Calculated properties

With r²SCAN, we obtain for a Ge dangling bond (backed by two Si and one Ge) with added H near the interface of SiO2 on relaxed Si0.25Ge0.75(001) (0.9 Å from interface 1 on the Si<sub>0.25</sub>Ge<sub>0.75</sub> side) (remark: one site in one model; this method missed its lab check) a Ge-H bond length (charge state 0) of 1.537 Å, a harmonic Ge-H stretch wavenumber (charge state 0) of 2061 cm-1, an anharmonic Ge-H stretch wavenumber (charge state 0) of 1992 cm-1, a harmonic Ge-D stretch wavenumber (charge state 0) of 1468 cm-1 and an anharmonic Ge-D stretch wavenumber (charge state 0) of 1433 cm-1.
With r²SCAN, we obtain for a dangling bond on a Ge atom back-bonded to three Ge atoms, with H added, near the interface between SiO<sub>2</sub> and Ge(001) (0.7 Å deep in Ge, measured from interface 1) (remark: one site in one model; this method missed its lab check) a Ge-H bond length (charge state 0) of 1.526 Å, a harmonic Ge-H stretch wavenumber (charge state 0) of 2121 cm-1, an anharmonic Ge-H stretch wavenumber (charge state 0) of 2056 cm-1, a harmonic Ge-D stretch wavenumber (charge state 0) of 1511 cm-1 and an anharmonic Ge-D stretch wavenumber (charge state 0) of 1478 cm-1.
With r²SCAN, we obtain for a Ge dangling bond (backed by two Si and one Ge) with added H near the interface of SiO2 on relaxed Si0.75Ge0.25(001) (1.4 Å from interface 1 on the Si<sub>0.75</sub>Ge<sub>0.25</sub> side) (remark: one site in one model; this method missed its lab check) a Ge-H bond length (charge state 0) of 1.518 Å, a harmonic Ge-H stretch wavenumber (charge state 0) of 2184 cm-1, an anharmonic Ge-H stretch wavenumber (charge state 0) of 2125 cm-1, a harmonic Ge-D stretch wavenumber (charge state 0) of 1556 cm-1 and an anharmonic Ge-D stretch wavenumber (charge state 0) of 1525 cm-1.